r²SCAN gives Ti substituting for Hf in ordered Hf<sub>0.5</sub>Zr<sub>0.5</sub>O<sub>2</sub> (Pc, No. 7) (total magnetic moment 0 μB for q = 0 and 1 μB for q = -1) (remark: such barriers missed their lab check, and real ones can be far lower) a Marcus barrier for conduction-band electron capture by the 0 charge state of 0.02 eV.
r2SCAN+rVV10 gives the band of the antisymmetric Mo-O stretch of O bonded to In and Mo (one mode per cell) at the reacting site after the step MoO2Cl2 → MoO2Cl* + Cl* on bare (110) facet of InAs (simulation cell of 1.6 nm²) (remark: the product may have lower forms) a bond length averaged over the stretching bonds of 1.721 angstrom and a Cartesian harmonic force constant k coupling the two atoms along their bond of 39.2 eV/Å².
r2SCAN molecular dynamics predicts that the recoil ejection of F from the surface of H-passivated Si(110) (initially one H per top-layer Si) with HF added at a coverage of 1.6 nm⁻² (outermost F atom with 1 F-Si bond to the surface, recoil along the outward surface normal, 1.25 nm² cell, 0 K) (remark: this method missed its lab check on differences between elements' cohesive energies; may be off, as the trajectory didn't conserve energy well; from the kinematics of one elastic head-on hit from behind, so not a sputtering threshold) has a min. He ion impact energy for threshold recoil of 8.92 eV, a min. Ne ion impact energy for threshold recoil of 5.13 eV, a min. Ar ion impact energy for threshold recoil of 5.87 eV, a min. Kr ion impact energy for threshold recoil of 8.51 eV, a min. Xe ion impact energy for threshold recoil of 11.6 eV and a knock-on threshold (incident electron energy) of 42.6 keV.
r2SCAN on r2SCAN+rVV10 geometries predicts that an O atom (in MoO2; bonded to Mo, and to Ge of the surface) of the adsorbed product of the step MoO2Cl* → MoO2* + Cl* (earlier: MoO2Cl2 dissociates at its bond to Cl) on pristine p(2×2)-reconstructed Ge(100) with buckled dimers (0.78 nm⁻² coverage) (remark: the product may have lower forms) has a Bader effective charge of oxygen in the ground state of -1.11 e, a Q<sub>Bader</sub> of O (final state, incl. core-hole charge) of -0.72 e and an adsorbate Bader electron gain in the core-hole state (overstates charge transfer) of 0.56.
HSE06 gives the Y–Mg complex (Y<sub>Al</sub>–Mg<sub>Al</sub>) in aluminum nitride (AlN) (charge +1, spin 1, about C1 symmetry, nucleus: Al with 4 N at 1.85 to 1.91 Å, 1.91 Å from the atom with the most spin) (remark: the isotropic part lacks core polarization) a ²⁷Al isotropic hyperfine coupling constant of -13.5 MHz and a ²⁷Al dipolar hyperfine coupling b (A<sub>∥</sub> = a<sub>iso</sub> + 2b) of 0.76 MHz.
ωB97M-V//ωB97X-D3(BJ) gives the gas-phase dissociation BMe2(NC4H8) → BMe(NC4H8) + CH3 (ligand: pyrrolidino) (remark: not checked against measurements) a bond dissociation energy at 0 K of 4.48 eV.
LDA on r2SCAN+rVV10 geometries gives a short-circuited Mo(110)/ZrO<sub>2</sub>(001)/Mo(110) capacitor with a polar Pca2_1 film (8 cation planes thick, bcc Mo strained to fit the film, abrupt single-domain model, polarization counted from cubic fluorite, with 1/2 O removed and 1/2 N added for each outermost cation at its top interface, polarized away from the top interface) (remark: not checked against measurements) an electron barrier shift ΔΦ<sub>e</sub> at the upper interface (nonstoichiometric minus stoichiometric) of -0.12 eV.
binary-encounter-Bethe (BEB) theory on G0W0 levels//ωB97X-D3(BJ) predicts that gaseous IrOI (name: iodooxoiridium) (remark: not checked against measurements; a ground state's spin is unsure; spin-contaminated) has a maximum total electron-impact ionization cross section of 12.7 Å² and an electron energy at which the ionization cross section peaks of 70 eV.
r²SCAN predicts that an O atom (bonded to 2 Ga and 1 Zn; 3.87 Å from the defect) at an O vacancy with one H 2.6 Å away (charge -1; as H on metal; the missing O was bonded to 1 Ga and 3 Zn; the metals nearest to the vacant site are Ga at 1.5 Å, Zn at 1.7 Å, Zn at 1.8 Å, Zn at 3.0 Å and Ga at 3.3 Å) in a-In–Ga–Zn–O with cation ratio In:Ga:Zn = 1:3:2 (remark: not checked against measurements; a learned potential made the glass; metals trap two of the electrons, and in HSE06 such forms are almost never as stable as charge +1; without the cell's charged background, about 0.2 eV higher per unit of positive charge; with the core hole its sign may differ) has an initial-state chemical shift of the O 1s binding energy from its mean in the defect-free film of -0.07 eV and a defect-induced initial-state shift in the O 1s binding energy of the same atom of 0.07 eV.
HSE06 gives the Cu–La complex (Cu<sub>i</sub>–La<sub>Hf</sub>) in monoclinic hafnium oxide (P2<sub>1</sub>/c, No. 14) (charge +1, spin 1/2, about C1 symmetry, nucleus: O with 1 Cu at 1.92 Å and 3 Hf at 2.13 to 2.21 Å, 1.92 Å from the atom with the most spin) a Fermi contact hyperfine coupling a<sub>iso</sub> of ¹⁷O of -40.6 MHz, a uniaxial hyperfine constant b of the oxygen-17 nucleus (A∥ = a + 2b) of -16.9 MHz, an oxygen-17 quadrupole coupling constant (QCC) of -3.25 MHz, an EFG asymmetry parameter η of 0.86, a spin-up minus spin-down electron count in the atom's Voronoi cell of 0.093 electrons and a s-projected spin magnetization within the atom's PAW sphere of 0.005 electrons.
rev-vdW-DF2 predicts that the band of the Si-O stretch of O bonded to Hf and Si (mixed with the bend of OH bonded to Hf and Si; Si-O stretch of OH bonded to Si; the lower in wavenumber of 2 such; one mode per cell) at the reacting site before the step O-H* + (O)2HfCl2* → (O)3HfCl* + HCl (earlier: HfCl4 binds at O-H and loses Cl as HCl, then the grafted group loses Cl as HCl to another O-H) on a-SiO<sub>2</sub> with 4.1 surface OH sites per nm² (simulation cell of 1.5 nm²) (remark: such values missed their lab check in r2SCAN+rVV10; one small patch, and a learned potential made the glass) has a vibrational frequency in the harmonic approximation of 986 cm⁻¹.
r2SCAN ΔSCF on r2SCAN+rVV10 geometries predicts that an O atom (in ClMoO2; bonded to Mo, and to 2 Co of the surface) of the adsorbed product of the step MoO2Cl2 → MoO2Cl* + Cl* on adsorbate-free Co (0001) facet (1.19 nm⁻² coverage) (remark: its lab check passed, but had no case like this; the product may have lower forms) has a BE(O 1s) relative to the Fermi edge with single-line experimental calibration of 530.32 eV.
r²SCAN gives Sb substituting for La in A-lanthanum oxide (total magnetic moment 0 μB for q = 0 and 1 μB for q = -1) (remark: one charge is never the lowest (negative U); from an extrapolated curve; such values missed their lab check) a relaxation energy in charge state -1, from the equilibrium geometry of charge state 0 of 1.54 eV and a Huang–Rhys factor S for relaxation in charge state -1 from the geometry of charge state 0 of 74.
LDA predicts that o-HfO<sub>2</sub> (Pca2_1) anion-doped with S on 6.25% of the anion sublattice (σ = 0, Hf<sub>32</sub>O<sub>60</sub>S<sub>4</sub> supercell) (remark: not checked against measurements) has a Hill bulk modulus, B<sub>H</sub> of 220 GPa and a Hill shear modulus, G<sub>H</sub> of 93 GPa.
r²SCAN gives a freestanding 0.84-nm-diameter nanowire oriented along the [001] direction of zirconium disilicide (ZrSi<sub>2</sub>) (Cmcm, No. 63) (wire stoichiometry Zr<sub>4</sub>Si<sub>8</sub>, 12 atoms in the 1D unit cell, temperature 300 K, axial current flow) (remark: not checked against measurements; magnetic here, unlike the bulk, perhaps spuriously; another spin state competes) a G<sub>ball</sub> (ΔE<sub>F</sub> = -0.2 eV) of 1.90 G₀, a G<sub>ball</sub> (ΔE<sub>F</sub> = -0.1 eV) of 2.69 G₀, a G<sub>ball</sub> (ΔE<sub>F</sub> = +0.1 eV) of 2.81 G₀ and a G<sub>ball</sub> (ΔE<sub>F</sub> = +0.2 eV) of 2.92 G₀.
ωB97X-D3(BJ) gives the activated complex in the gas-phase protolytic reaction between RhF<sub>6</sub> and CH<sub>3</sub>SH that yields Rh(CH<sub>3</sub>S)F<sub>5</sub> and HF (quartet path, step 2 of 2) a H-F bond distance (bond that forms during the reaction) of 0.98 angstrom and a H-F Mayer bond order (bond formed by the reaction) of 0.81.
a mean-field microkinetic model on r2SCAN+rVV10//rev-vdW-DF2 (worse than guessing on published processes) gives thermal atomic layer deposition of CoAl on the Al/Co-terminated CoAl(110) surface using sequential cobaltocene, Al(CH<sub>3</sub>)<sub>2</sub>Cl and H<sub>2</sub> pulses (doses: 10 Pa for 2 s then 100 Pa for 10 s then 100 Pa for 10 s, with 5 s purges) (remark: this model missed its lab check; the model has no sink for the precursor's carbon, so any that stays limits growth; the slab's lower magnetic state isn't used; no growth of CoAl; that may be false, as this functional puts deposition too far uphill; not yet steady) a net per-cycle Al growth at 100 °C of 0.00 atoms/nm².
r2SCAN+rVV10 predicts that the reaction HfH4* → Hf vacancy + HfH4(g) at a top Hf atom (originally bonded to 6 F) on HfF<sub>4</sub> in the amorphous phase (cell area 1.39 nm²) (remark: not checked against measurements; includes a rearrangement of the surface; one site of one small amorphous model) has an E<sub>des</sub> of the etch product of 4.14 eV.
r²SCAN gives vacancy-assisted Ru migration in purple plague (AuAl<sub>2</sub>) (Fm-3m, No. 225) (occupying the Al lattice site, associated with a missing Al atom) (remark: not checked against measurements) a binding energy of the solute–vacancy pair (positive values mean binding) of 1.71 eV.
PW6B95-D3(BJ)//ωB97X-D3(BJ) gives the SiHI<sub>2</sub> + HBr abstraction channel of the gas-phase Br + SiH<sub>2</sub>I<sub>2</sub> reaction an enthalpy of reaction at 298 K of -7.5 kJ/mol.
r²SCAN predicts that Ca substituting for Nb in niobium disilicide (NbSi<sub>2</sub>) (P6<sub>2</sub>22, No. 180) has a net Bader charge of calcium of 1.11 e, a Ca site moment, m(Ca) of 0 Bohr magnetons, a relaxation volume of 10.4 Å^3, a d<sub>min</sub>(Ca-Si) of 2.68 angstrom and a d<sub>min</sub>(Ca-Nb) of 3.26 angstrom.
optB88-vdW//rev-vdW-DF2 predicts that adsorbed SiF<sub>2</sub> on the Mo–Si-terminated t-MoSi<sub>2</sub>(110) surface (t = tetragonal) (remark: the same calculation in rev-vdW-DF2 missed its lab check on binding energies) has a harmonic free energy of adsorption at 10 Pa and 200 °C of -0.84 eV, a harmonic free energy of adsorption at 10 Pa and 300 °C of -0.59 eV and a harmonic free energy of adsorption at 10 Pa and 400 °C of -0.36 eV.
PBEsol on rescaled r2SCAN geometries gives one carbon atom introduced into the amorphous Ta<sub>50</sub>Si<sub>20</sub>N<sub>30</sub> structure (in one cell, at the highest saddle of the easiest endless path, with nearby atoms Ta 1.98, Si 1.99, Ta 2.05, Ta 2.23 Å away, without zero-point energy) (remark: not checked against measurements; for H in metallic glasses such barriers are mostly above the measured ones; a learned potential made the glass) a permeation barrier per C atom with respect to diamond of 1.91 eV and an activation barrier for diffusion of 2.64 eV.
HSE06 predicts that a defect pair of a vacancy on the C sublattice and vanadium substituting for Si in 4H-silicon carbide (most stable geometry for each charge state) (remark: the spin is unsure; not checked against measurements) has a lowest principal elastic dipole moment at charge 0 (positive sign: defect expands the lattice) of -9.5 eV, a second-largest principal component of the elastic dipole tensor for charge state 0 (positive if the defect expands the lattice) of -2.6 eV and a P<sub>1</sub> in the 0 charge state (elastic dipole principal values ordered P<sub>1</sub> ≥ P<sub>2</sub> ≥ P<sub>3</sub>, positive for dilatation of the crystal) of 8.6 eV.
r²SCAN predicts that 3C-SiC:S (F-43m, 1.56% of Si sites, [S] = 7.6×10²⁰ cm⁻³) (periodic doping, neutral charge state, lattice vectors held at pristine r2SCAN values, -43m symmetry at the dopant, SOC off) (remark: not checked against measurements; another form is close in energy, and other methods may prefer it) has a n/N<sub>D</sub> of 2.
harmonic transition-state theory on optB88-vdW//rev-vdW-DF2 gives the elementary step Ta(HN(CH<sub>3</sub>)<sub>2</sub>)(NH)* → Ta(NH)* + HN(CH<sub>3</sub>)<sub>2</sub>* over ε-TaN(10-11) with N termination (remark: the same calculation in rev-vdW-DF2 missed its lab check on barriers) a base-10 logarithm of the forward reaction rate constant in s⁻¹ at 200 °C of 5.1, a base-10 logarithm of the forward reaction rate constant in s⁻¹ at 300 °C of 6.5, a base-10 logarithm of the forward reaction rate constant in s⁻¹ at 400 °C of 7.5 and a log10 of the reverse reaction rate per site in s⁻¹ at unit coverages and 300 °C of 4.4.
RPBE//rev-vdW-DF2 gives C<sub>2</sub>H<sub>5</sub> on CH<sub>2</sub>CHCH<sub>2</sub>/Mo(110) at a precoverage of 2.7 CH<sub>2</sub>CHCH<sub>2</sub>/nm² (A = 1.12 nm²) (remark: the same calculation in rev-vdW-DF2 missed its lab check on clean surfaces) a formation energy with CH<sub>4</sub>(g) and H<sub>2</sub>(g) as reference states of 1.72 eV and a coverage-induced change in adsorption energy from the clean surface (positive if weaker) of 0.39 eV.
r²SCAN predicts that an O atom (of a hydroxyl; neighbours Ga at 1.88 Å (which has 4 O), Ga at 1.89 Å (4 O); H at 0.998 Å; 1.0 Å from the defect) at an O vacancy holding two H (charge +2; as one H on metal and a hydroxyl; the missing O was bonded to 2 Ga and 2 Zn; nearest metals Ga at 1.9 Å, Zn at 1.9 Å, Ga at 2.4 Å, Zn at 2.5 Å and Zn at 3.3 Å) in a-GaZnO (Ga:Zn = 2:1) (remark: not checked against measurements; a learned potential made the glass; without the cell's charged background, about 0.2 eV higher per unit of positive charge; with the core hole its sign may differ) has an initial-state chemical shift of the O 1s binding energy from its mean in the defect-free film of 1.26 eV and a defect-induced initial-state shift in the O 1s binding energy of the same atom of 0.76 eV.
ωB97X-D3(BJ) gives gaseous PtCl2(cod)⁺ (doublet, cation of: dichloro(1,5-cyclooctadiene)platinum) a central atom–ligand distance d(Pt–Cl) of 2.318 angstrom, a length of the shortest bond between central Pt and ligand C of 2.155 angstrom, a longest Pt–C distance from the central atom to a ligand of 2.167 angstrom, a θ_Cl-Pt-Cl of 67 deg and a Cl-Pt-cod angle of 146 degrees.
ωB97M-V/SMD//B3LYP-D4 predicts that B–O bond scission by HF(aq) in the B(OH)<sub>2</sub>-OSi(OH)<sub>3</sub> cluster model of borosilicate glass (4 added explicit waters, c(etchant) = 1 mol/L, along the associative path) (remark: this method missed its lab check) has a ΔE‡_elec(gas) contribution to ΔG‡ (25 °C) of -35.3 kJ/mol, a continuum solvation correction ΔΔG_solv to the free-energy barrier at 25 °C of 7.8 kJ/mol, a zero-point component ΔE<sub>ZPE</sub> of the Gibbs activation energy at 25 °C of 14.4 kJ/mol, a thermal enthalpy contribution to ΔG‡ at 25 °C of -5.6 kJ/mol and a −TΔS‡ at 25 °C of 68.3 kJ/mol.
PBE0-D3(BJ)//ωB97X-D3(BJ) gives the gas-phase oxidative addition NiCl2 + CH3OH → NiH(CH3O)Cl2 (remark: the same calculation in ωB97M-V missed its lab check on transition metals' reaction enthalpies; a species has a lower, rearranged form; a species is a high-lying triplet, not what would really form) an enthalpy of reaction at 298 K of 212.0 kJ/mol.
HSE06 on r2SCAN geometries predicts that an O atom (bonded to 2 In and 1 Ga; 3.22 Å from the defect) at an O vacancy holding two H (charge +2; as one H on metal and a hydroxyl; the missing O was bonded to 2 In, 1 Ga and 1 Zn; nearest metals Zn at 1.8 Å, Ga at 1.9 Å, In at 2.8 Å, In at 2.8 Å and In at 3.2 Å) in amorphous In-Ga-Zn oxide (In:Ga:Zn = 3:2:1) (remark: such values missed their lab check; a learned potential made the glass) has a ¹⁷O quadrupolar coupling constant C_Q of 5.25 MHz.